{"compound": "In4AlAs3Sb2", "space_group": "R3m, rhombohedral", "system": "+1.5% biaxial strain in the (0001) plane", "method": "TM", "calculated band gap [eV]": 0.00}
{"compound": "ZnHgSn2O6", "space_group": "R3, rhombohedral", "method": "mTASK", "hole mass (harmonic mean over directions) [m_e]": 1.512}
{"compound": "Hf3Te2", "space_group": "I4/mmm, tetragonal", "method": "r2SCAN+D3(BJ)", "volume [Å³/atom]": 24.7}
{"compound": "ScNi4Ga", "space_group": "F-43m", "method": "PBEsol+DMFT", "largest lasting moment of a d shell in the paramagnet [μB]": 0.079, "largest instantaneous moment of a d shell [μB]": 1.014, "mass enhancement of the quasiparticles": 1.424}